Simulation summary

the reaction TaH2(NH3)Cp2* → TaH2Cp2* + NH3* on N-terminated ε-TaN(10-11) by optB88-vdW//rev-vdW-DF2 (remark: the same calculation in rev-vdW-DF2 missed its lab check; an adsorbate's ring lies on the surface, and has nearly left its metal) → ETS − EIS, with the adsorbed reactant as initial state 0.68 eV
amorphous Si3N4 with 4.3 NH2 and 4.3 NH per nm², etch step (*N)Si(OH)3 + H2O(g) + H2O(g) → *NH + H2O(g) + Si(OH)4(g) (H2O breaking the last Si-N back bond, with a second H2O as the proton's relay; once the site has reacted with 2 H2O), at the Si that starts bonded to O at 1.63, O at 1.64, O at 1.64 and N at 1.71 Å, whose 1.71 Å bond breaks, 1.16 nm² cell by r2SCAN+rVV10 (remark: not checked against measurements; its edge-sharing tetrahedra may be unusually reactive; one patch of a glass that a learned potential made; one site of one small amorphous model; the surface is metastable, as it has a lower form) → reaction energy from separated reactants to separated products 0.51 eV, reaction energy from separated reactants to adsorbed products -1.29 eV, total desorption energy of the two gaseous products 1.80 eV
a-In–Ga–Zn–O with cation ratio In:Ga:Zn = 3:1:1, O atom (bonded to 3 In and 1 Zn; 3.44 Å from the defect) at an O vacancy with one H 3.9 Å away (charge -1; as H on metal; the missing O was bonded to 2 In and 1 Zn; the metals nearest to the vacant site are Ga at 1.1 Å, Zn at 1.8 Å, Zn at 2.0 Å, In at 3.3 Å and Zn at 3.4 Å) by r2SCAN meta-GGA (remark: not checked against measurements; a learned potential made the glass; it may ionize in a larger cell; metals trap two of the electrons, and in HSE06 such forms are almost never as stable as charge +1; without the cell's charged background, about 0.2 eV higher per unit of positive charge; with the core hole its sign may differ) → initial-state O 1s core-level binding energy shift relative to the O average in the defect-free film -0.21 eV, change in the atom's initial-state O 1s binding energy on introducing the defect -0.09 eV
periodically repeated stack of (001)-oriented TiO2 and HfO2 layers on a common anatase lattice, alternating blocks of 5 and 1 cation layers, unstressed cell, SG C2 by r2SCAN+rVV10 (remark: not checked against measurements) → O-projected weight of the valence band edge 0.97, normalised weight w_Ti at the conduction band edge 0.98